Simulation summary

Crystal & Symmetry & System & Functional & Remark & Result \\
\hline
Ga$_3$PdSc$_4$ & Pmm2, No. 25 & Ta substituting for Sc (next to 7 Ga), 1 in 16 & HSE06 & - & DOS near E$_F$ (about ±0.4 eV) 0.545 states/eV per atom \\
MgSc2CSb & P4/mmm & neutral C interstitial, 30-atom cell & r2SCAN & - & DOS near E$_F$ (about ±0.4 eV) 0.343 states/eV per atom \\
δ-Al$_3$FeSi$_2$ & Pbcn, No. 60 & Zn substituting for Fe, 25% Zn & HSEsol & - & DOS near E$_F$ (about ±0.4 eV) 0.212 states/eV per atom \\
Ba$_3$Hf$_2$O$_9$V & P$\bar{3}$m1, No. 164 & neutral vanadium-on-Hf antisite, 30-atom cell & PBEsol & doubtful & DOS near E$_F$ (about ±0.4 eV) 0.250 states/eV per atom \\
Sb$_3$Se$_2$Te$_2$ & C2/m, No. 12 & - & PBEsol & - & DOS near E$_F$ (about ±0.4 eV) 0.376 states/eV per atom; Hill-averaged shear modulus G$_H$ 13.11 GPa; isotropic Young's modulus in the Voigt–Reuss–Hill (VRH) scheme 34.88 GPa; polycrystalline Poisson's ratio ν (Hill average) 0.330 \\
Ni$_2$TeY$_5$ & Fmmm, No. 69 & neutral missing Ni atom, 32-atom cell & r2SCAN & - & DOS near E$_F$ (about ±0.4 eV) 0.898 states/eV per atom \\
Ti3AlC & Pm-3m & Bi substituting for Al, 1 in 8 & vdW-DF3-opt2 & - & DOS near E$_F$ (about ±0.4 eV) 0.783 states/eV per atom \\
rhombohedral CuLaO$_3$ & - & Hg substituting for Cu, 1 in 8 & HSE06 & doubtful: the cells may differ in a second way, such as a distortion that only some of them made, so their differences needn't come from the stated change & DOS near E$_F$ (about ±0.4 eV) 0.123 states/eV per atom \\
Al$_3$CuLa$_2$Zn$_4$ & P$\bar{4}$m2, No. 115 & Cd substituting for Al (4-fold site), 16.7% Cd & optB86b-vdW & - & DOS near E$_F$ (about ±0.4 eV) 0.527 states/eV per atom \\
Ba$_2$GeTe$_5$ & Cm, No. 8 & neutral missing Ge atom, 32-atom cell & HSE06 & - & DOS near E$_F$ (about ±0.4 eV) 0.110 states/eV per atom \\
BaRh3Ge2 & P6/mmm & - & optPBE-vdW & - & DOS near E$_F$ (about ±0.4 eV) 0.363 states/eV per atom \\
LaSc3Al8 & P3m1 & neutral Al vacancy (next to 6 Al, 2 La and 4 Sc), 36-atom cell & PBEsol & - & DOS near E$_F$ (about ±0.4 eV) 0.652 states/eV per atom \\